formula  space group  functional  mean distance from the Zn site to its 4 nearest neighbours [Å]
Cs2Zn2Sb2SeS5  Cm  LDA  2.363
Zn4SSeTe2  Pm  PBEsol  2.512